DFT results

According to r²SCAN+rVV10+SOC, a sheet of MoSTe (Cm) (3 layers) has a theoretical band gap of 0.44 eV.